DFT results

Compound  Symmetry  Theory  Line resistivity at 8 nm linewidth and 300 K (square cross-section, r2SCAN) [uOhm cm]
Li2CaO  P4/nmm  DFT-r2SCAN  27.3
NiP3  Im-3  DFT-r2SCAN  87.2
V2CH2  P-3m1  DFT-r2SCAN  18.2
LuCuAl4  I4/mmm  DFT-r2SCAN  24.3
Mo2Tc  P-3m1  DFT-r2SCAN  30.5
Ti4TaN5  I4/m  DFT-r2SCAN  24.3
Hf3Rh2Pd5Ag10  P4/mmm  DFT-r2SCAN  23.8
Hf4InSnC2  P-6m2  DFT-r2SCAN  25.1
Sc3ZnAl7Ge  Pmmm  DFT-r2SCAN  26.6
PdGaO2  R-3m  DFT-r2SCAN  12.9
Hf4C3N  Pm-3m  DFT-r2SCAN  26.8
TaWCN  Pmm2  DFT-r2SCAN  98.0
lithium-intercalated graphite (LiC6)  -  DFT-r2SCAN  11.2
Sc3P2S  P-3m1  DFT-r2SCAN  37.1
ScNi4As2  P42/mnm  DFT-r2SCAN  29.3
rock-salt scandium monoselenide  Fm-3m  DFT-r2SCAN  73.5
Ni3In2Ga  P-6m2  DFT-r2SCAN  7.8
ScCo2Si2  I4/mmm  DFT-r2SCAN  19.1
Li4B3C5  Pmm2  DFT-r2SCAN  21.3
LaIrPt2Si  P4mm  DFT-r2SCAN  36.4
ZrBeSi  P63/mmc  DFT-r2SCAN  58.5
Ta9W  Cmmm  DFT-r2SCAN  19.5
Ag3Au3In  Cm  DFT-r2SCAN  15.0
CaPt3Si  P4mm  DFT-r2SCAN  22.6